- Ru(0001) with its terrace covered by 8.9 F per nm², etch step *RuOF2 + *F → RuOF3(g) (the Ru is an adatom, and takes F from the terrace), periodic surface cell, 1.01 nm² in area: r2SCAN+rVV10 Ru-F distance at the transition state (a bond that the reaction forms) 2.36 Å, Ru-F distance at the transition state (a bond that the reaction breaks) 2.02 Å, lower bound on the transition state's imaginary frequency 120 cm-1